Computed values

* bare TiN(100), reaction [C6H6N]* + Zr(NMe2)4 → NMe2* + [C6H6N]Zr(NMe2)3* (Zr(NMe2)4 = tetrakis(dimethylamido)zirconium) at a full inhibitor layer of aniline (bound by aniline → C6H6N* + ½ H2; 4.5 per nm²), less one molecule per cell,, 1.78 nm² cell: r²SCAN+rVV10 (remark: an unconfirmed saddle) shorter of the two Zr-N distances involved in the reaction at the transition state 2.36 Å, longer of the two Zr-N distances involved in the reaction at the transition state 3.13 Å, N–Ti distance between the reacting atoms in the transition state 3.03 Å